GFN1-xTB (tight binding) run on rhombohedral SnSi4C5 (#160), +1.5% biaxial strain in the (10-10) plane, other dimensions held finished: hole mass (harmonic mean over directions) = 1.129 m_e, energy relative to the unstrained cell = 7.771 meV/atom, mean in-plane stress, positive in tension = 6.881 GPa
PBEsol run on cubic CsNaGeCl6 (#216) (remark: doubtful) finished: hole mass (harmonic mean over directions) = 1.898 m_e
r²SCAN+D3(BJ)-ATM run on monoclinic GaIn3Se4 (#8) finished: hole mass (harmonic mean over directions) = 0.247 m_e
mBJ run on AlB2N3 (Imm2), +2.25% shear strain between [010] and [001] finished: hole mass (harmonic mean over directions) = 0.808 m_e
PBEsol run on InGaO3 (I4/mcm), at 2.5 GPa finished: hole mass (harmonic mean over directions) = 0.928 m_e
LDA run on trigonal ZnHgS2 (#156) finished: hole mass (harmonic mean over directions) = 0.197 m_e, shear modulus (Hill average) = 19.08 GPa, Young's modulus (Hill average) = 52.68 GPa, elastic constant C11 = 91.04 GPa, elastic constant C12 = 58.35 GPa
LDA run on GaAl4P5 (Imm2) finished: hole mass (harmonic mean over directions) = 0.306 m_e
PBEsol run on rhombohedral Mg3FeS8 (#148) (remark: doubtful: the gap is so narrow that the bands may be inverted) finished: hole mass (harmonic mean over directions) = 1.484 m_e
PBEsol run on tetragonal NbAlSr2O6 (#123), on the lattice of Sr2ScNbO6 (remark: doubtful) finished: hole mass (harmonic mean over directions) = 1.260 m_e
LDA run on B-Ta2O5 finished: hole mass (harmonic mean over directions) = 3.889 m_e
PBEsol run on rhombohedral Zn3Cd2S4Se (#160), on the lattice of Mg2Zn3S4Se finished: hole mass (harmonic mean over directions) = 0.337 m_e
PBE+U run on MnCdCl4, isolated sheet, -1% uniaxial strain in its plane, at right angles to a shortest lattice vector (remark: doubtful) finished: hole mass (harmonic mean over directions) = 1.095 m_e